When HfZrCN (No. 11) (applied [100]–[010] shear of +3.38%) is calculated with LDA, the density of states N(E) averaged over approximately EF ± 0.2 eV is 0.260 states/eV per atom.

We ran PBE+D3(BJ) on MgTl₂As₂ (No. 166) and found that its density of states N(E) averaged over approximately EF ± 0.2 eV is 0.306 states/eV per atom, its modulus of rigidity (Hill average) is 10.61 GPa, its Young's modulus E in the Hill approximation is 29.28 GPa, its single-crystal elastic constant C11 is 60.39 GPa, its single-crystal elastic constant C12 is 27.85 GPa and its single-crystal elastic constant C13 is 28.71 GPa.

When CuSnO2 (P4mm) (on the lattice of CdSnO2) is calculated with LDA+U, the density of states N(E) averaged over approximately EF ± 0.2 eV is 0.514 states/eV per atom and the average band velocity magnitude at EF is 2.752 10⁵ m/s.

When RhPtAl₂ (No. 123) (-2.25% biaxial (001) strain at constant perpendicular cell length) is calculated with PW91, the density of states N(E) averaged over approximately EF ± 0.2 eV is 0.454 states/eV per atom, the average band velocity magnitude at EF is 5.276 10⁵ m/s, the total energy per atom referenced to zero strain is 20.18 meV atom⁻¹ and the avg. in-plane stress (+ = tension) is -10.44 GPa.